Formula	Space group	Functional	Result
C12H12Br2CdN2O2	P-1	r2SCAN+rVV10	occupation n_2p per C atom 2.7; occupied C 2p band center relative to the valence band maximum -5.10 eV; occupation n_2p per O atom 4.4; occupied O 2p band center relative to the valence band maximum -4.75 eV; occupation n_4p per Br atom 5.6; occupied Br 4p band center relative to the valence band maximum -1.13 eV
MnTl2SnPo4	I-42m	r2SCAN+rVV10	occupation n_5s per Sn atom 1.5; occupied Sn 5s band center relative to the valence band maximum -7.52 eV; occupation n_5p per Sn atom 2.3; occupied Sn 5p band center relative to the valence band maximum -3.77 eV; occupation n_6p per Po atom 4.3; occupied Po 6p band center relative to the valence band maximum -2.09 eV
PbLa2S4	I-42d	r2SCAN meta-GGA	occupation n_6s per Pb atom 1.9; occupied Pb 6s band center relative to the valence band maximum -6.44 eV; occupation n_6p per Pb atom 1.5; occupation n_5d per La atom 1.7; occupation n_4f per La atom 0.2; occupied La 4f band center relative to the valence band maximum -1.30 eV
SrCuS2	P4/nmm	r2SCAN meta-GGA	occupation n_3d per Cu atom 9.6; band center ε_3d − EF of occupied Cu states -2.81 eV; occupation n_3p per S atom 5.1; band center ε_3p − EF of occupied S states -2.82 eV
Ca4CuGa	I422	r2SCAN meta-GGA	occupation n_3d per Cu atom 9.9; band center ε_3d − EF of occupied Cu states -2.79 eV; occupation n_4s per Ga atom 1.7; band center ε_4s − EF of occupied Ga states -5.85 eV; occupation n_4p per Ga atom 3.4; band center ε_4p − EF of occupied Ga states -1.42 eV
C4H18B2P2	P21/c	r2SCAN+rVV10	occupation n_3p per P atom 2.8
DyNi3Al9	R32	r2SCAN meta-GGA	occupation n_5d per Dy atom 2.6; band center ε_5d − EF of occupied Dy states -2.41 eV; occupation n_3d per Ni atom 8.9; band center ε_3d − EF of occupied Ni states -2.57 eV; occupation n_3p per Al atom 2.2; band center ε_3p − EF of occupied Al states -3.58 eV
VPdSi	Pnma	r2SCAN meta-GGA	occupation n_3d per V atom 3.9; band center ε_3d − EF of occupied V states -1.71 eV; occupation n_4d per Pd atom 9.2; band center ε_4d − EF of occupied Pd states -4.59 eV; occupation n_3p per Si atom 3.1; band center ε_3p − EF of occupied Si states -4.01 eV
La3In2Ge	P-3m1	r2SCAN meta-GGA	occupation n_5d per La atom 2.2; band center ε_5d − EF of occupied La states -2.09 eV; occupation n_4f per La atom 0.2; band center ε_4f − EF of occupied La states -1.26 eV; occupation n_5s per In atom 1.2; band center ε_5s − EF of occupied In states -5.64 eV
KZnAuTe2	Cmme	r2SCAN+rVV10	occupation n_5s per Te atom 1.9; occupied Te 5s band center relative to the valence band maximum -11.28 eV; occupation n_5p per Te atom 4.9; occupied Te 5p band center relative to the valence band maximum -2.57 eV
Y2Pd3GaSi4	P-4m2	r2SCAN meta-GGA	occupation n_4d per Y atom 2.1; band center ε_4d − EF of occupied Y states -2.83 eV; occupation n_4d per Pd atom 9.2; band center ε_4d − EF of occupied Pd states -4.42 eV; occupation n_4s per Ga atom 1.0; band center ε_4s − EF of occupied Ga states -8.00 eV
Ti2Fe5GaB2	P4/mbm	r2SCAN meta-GGA	occupation n_3d per Ti atom 2.8; band center ε_3d − EF of occupied Ti states -2.43 eV; occupation n_3d per Fe atom 6.9; band center ε_3d − EF of occupied Fe states -2.49 eV; occupation n_4s per Ga atom 1.2; band center ε_4s − EF of occupied Ga states -7.68 eV
BaCa12	I4/mmm	r2SCAN meta-GGA	occupation n_5p per Ba atom 6.0; band center ε_5p − EF of occupied Ba states -14.82 eV
La6InGa5	Immm	r2SCAN meta-GGA	occupation n_5d per La atom 2.2; band center ε_5d − EF of occupied La states -1.88 eV; occupation n_4f per La atom 0.2; band center ε_4f − EF of occupied La states -0.99 eV; occupation n_5s per In atom 1.2; band center ε_5s − EF of occupied In states -5.37 eV
Cs3RbK2I6	C2/m	r2SCAN+rVV10	occupation n_5p per I atom 5.8; occupied I 5p band center relative to the valence band maximum -0.44 eV
Hf2ZrNbN	P4/mmm	r2SCAN meta-GGA	occupation n_5d per Hf atom 2.8; band center ε_5d − EF of occupied Hf states -2.07 eV; occupation n_4d per Zr atom 2.9; band center ε_4d − EF of occupied Zr states -1.92 eV; occupation n_4d per Nb atom 4.3; band center ε_4d − EF of occupied Nb states -1.29 eV
YIn5I8	C2	r2SCAN+rVV10	occupation n_4d per Y atom 1.7; occupation n_5s per In atom 1.9; occupied In 5s band center relative to the valence band maximum -2.98 eV; occupation n_5p per In atom 1.0; occupation n_5p per I atom 5.2; occupied I 5p band center relative to the valence band maximum -2.40 eV
RhPt3Sn	Cmcm	r2SCAN meta-GGA	occupation n_4d per Rh atom 8.4; band center ε_4d − EF of occupied Rh states -2.45 eV; occupation n_5d per Pt atom 9.0; band center ε_5d − EF of occupied Pt states -3.51 eV; occupation n_5s per Sn atom 1.3; band center ε_5s − EF of occupied Sn states -8.90 eV
AgN3O4	Pbca	r2SCAN meta-GGA	occupation n_4d per Ag atom 9.9; occupied Ag 4d band center relative to the valence band maximum -1.20 eV; occupation n_2p per N atom 2.2; occupied N 2p band center relative to the valence band maximum -6.39 eV; occupation n_2p per O atom 4.4; occupied O 2p band center relative to the valence band maximum -4.02 eV
BaPtAs	I41md	r2SCAN+rVV10	occupation n_4p per As atom 4.1; band center ε_4p − EF of occupied As states -2.94 eV
PrCuS2	P21/c	r2SCAN meta-GGA	occupation n_5d per Pr atom 1.9; occupation n_3d per Cu atom 9.7; occupied Cu 3d band center relative to the valence band maximum -2.01 eV; occupation n_3p per S atom 4.8; occupied S 3p band center relative to the valence band maximum -3.19 eV
VMn2CoIr2Ga2	P-4m2	r2SCAN meta-GGA	occupation n_3d per V atom 3.9; band center ε_3d − EF of occupied V states -1.52 eV; occupation n_3d per Mn atom 5.6; band center ε_3d − EF of occupied Mn states -2.39 eV; occupation n_3d per Co atom 7.9; band center ε_3d − EF of occupied Co states -1.71 eV
MgNi2Al	Fm-3m	r2SCAN meta-GGA	occupation n_3d per Ni atom 9.0; band center ε_3d − EF of occupied Ni states -2.01 eV; occupation n_3p per Al atom 2.9; band center ε_3p − EF of occupied Al states -3.57 eV
ordered SrTe0.8Se0.2	I4/mmm	r2SCAN+rVV10	occupation n_5s per Te atom 1.8; occupied Te 5s band center relative to the valence band maximum -9.74 eV; occupation n_5p per Te atom 5.4; occupied Te 5p band center relative to the valence band maximum -1.31 eV; occupation n_4p per Se atom 5.4; occupied Se 4p band center relative to the valence band maximum -1.48 eV